DFT results

formula & symmetry & theory & result \\
\hline
K$_{4}$UO$_{2}$(PO$_{4}$)$_{2}$ & No. 137 & r²SCAN & m$_{h}$* (ab plane) 11 mₑ \\
LiAgCo$_{2}$F$_{8}$ & No. 65 & r²SCAN+U & hole eff. mass (a direction) 0.19 mₑ; hole effective mass along the c axis 2.7 mₑ \\
C10H14CoN4O8 & P-1 & r²SCAN+rVV10 & effective mass of holes at an angle of 11° to [1−10] 24 mₑ \\
Cd$_{4}$ZnS$_{5}$ & No. 160 & r²SCAN & m$_{h}$* (ab plane) 0.76 mₑ; hole effective mass along the c axis 3.4 mₑ \\
KLiHg$_{2}$Br$_{6}$ & No. 148 & r²SCAN+rVV10 & m$_{h}$* (ab plane) 1.2 mₑ; hole effective mass along the c axis 24 mₑ \\
Rb2NbI5Cl & I4mm & r²SCAN+rVV10 & m$_{h}$* (ab plane) 7.6 mₑ \\
trigonal Cs3RbK2Bi2 & P3m1 & r²SCAN+rVV10 & m$_{h}$* (ab plane) 2.0 mₑ; hole effective mass along the c axis 2.5 mₑ \\
KLuBeF6 & P21/m & r²SCAN & hole mass along the b-axis 12 mₑ; hole effective mass along the c axis 25 mₑ \\
Cu$_{2}$HfSe$_{3}$ & No. 11 & r²SCAN+rVV10 & hole mass along the b-axis 0.30 mₑ; hole band mass in a direction inclined at 2° to [100] 32 mₑ; valence-band hole effective mass at an angle of 2° to the reciprocal axis c* 37 mₑ \\
TlNiCl$_{3}$ & No. 194 & r²SCAN+U & m$_{h}$* (ab plane) 3.5 mₑ; hole effective mass along the c axis 4.0 mₑ \\
C12H8Hg2I4N6 & P-1 & r²SCAN+rVV10 & hole effective mass at 12° from the normal to the ac plane 0.84 mₑ; effective mass of holes at an angle of 16° to [101] 4.2 mₑ; effective mass of holes at an angle of 8° to [10−1] 7.5 mₑ \\
NpOF & No. 59 & r²SCAN & hole mass along the b-axis 9.6 mₑ; hole eff. mass (a direction) 49 mₑ \\
C$_{10}$H$_{22}$N$_{4}$S$_{2}$ & No. 14 & r²SCAN+rVV10 & hole mass along the b-axis 4.1 mₑ \\
K$_{4}$Pm$_{3}$AcO$_{8}$ & No. 166 & r²SCAN & m$_{h}$* (ab plane) 1.2 mₑ; hole effective mass along the c axis 4.8 mₑ \\
MnPtTiO$_{6}$ & No. 163 & r²SCAN+U & m$_{h}$* (ab plane) 5.3 mₑ; hole effective mass along the c axis 1.7 mₑ \\
(NH$_{4}$)$_{2}$Co(H$_{2}$P$_{2}$O$_{7}$)$_{2}$·2H$_{2}$O & No. 2 & r²SCAN+U+rVV10 & hole mass m$_{h}$ at 3° off the b-axis 22 mₑ \\
SrAg$_{2}$CuF$_{6}$ & No. 14 & r²SCAN & valence-band hole effective mass at an angle of 17° to the reciprocal axis c* 13 mₑ; hole mass along the b-axis 16 mₑ; hole band mass in a direction inclined at 17° to [100] 23 mₑ \\
Tl$_{4}$InCl$_{5}$ & No. 79 & r²SCAN+rVV10 & m$_{h}$* (ab plane) 1.9 mₑ; hole effective mass along the c axis 1.0 mₑ \\
LiCuMgF$_{6}$ & No. 102 & r²SCAN & hole effective mass along the c axis 32 mₑ \\
Ba3InAs3 & Cmce & r²SCAN+rVV10 & hole effective mass along the c axis 0.39 mₑ; hole mass along the b-axis 1.3 mₑ; hole eff. mass (a direction) 4.4 mₑ \\
RbTb$_{2}$CuS$_{4}$ & No. 63 & r²SCAN & hole eff. mass (a direction) 0.52 mₑ; hole effective mass along the c axis 1.7 mₑ; hole mass along the b-axis 5.3 mₑ \\
KPuH$_{2}$Br$_{8}$ & No. 2 & r²SCAN+rVV10 & hole mass m$_{h}$ at 3° off the b-axis 1.8 mₑ; m$_{h}$ at 13° to the (100) plane normal 11 mₑ; effective mass of holes at an angle of 23° to [011] 46 mₑ \\
Na$_{3}$SmTb$_{2}$S$_{6}$ & No. 12 & r²SCAN & hole mass along the b-axis 1.1 mₑ; hole eff. mass (a direction) 1.1 mₑ; hole effective mass perpendicular to the ab plane 1.7 mₑ \\
LuYS$_{3}$ & No. 63 & r²SCAN & hole effective mass along the c axis 0.35 mₑ; hole mass along the b-axis 1.4 mₑ; hole eff. mass (a direction) 1.6 mₑ \\